| Crystal | Symmetry | Functional | Computed G0W0 band gap without excitonic effects [eV] |
|---|---|---|---|
| LaYAl2O6 | P21/m | G₀W₀@r2SCAN, before the exciton | 6.96 |
| CsBi2F7 | Pmmn | G₀W₀@r2SCAN, before the exciton | 6.90 |
| KAs4O6Cl | P6/mmm | G₀W₀@r2SCAN, before the exciton | 5.67 |